Crystal & Space group & System & Method & Remark & Highest zone-center phonon frequency [cm⁻¹] \\
\hline
YSc$_5$N$_6$ & P2/m, #10 & - & PET-OMAD-S (machine-learned potential) & without LO-TO splitting & 657 \\
TiSiN2O & Cc & +1% uniaxial strain along [001], other dimensions held & SevenNet-0 (machine-learned potential) & without LO-TO splitting & 895 \\
LuCu$_2$Li & Fm$\bar{3}$m, #225 & - & GGA-PBEsol & without LO-TO splitting & 341 \\
CaCdO$_2$ & P4/mmm, #123 & (001) plane strained biaxially by +1.2% & DFT-LDA & without LO-TO splitting & 430 \\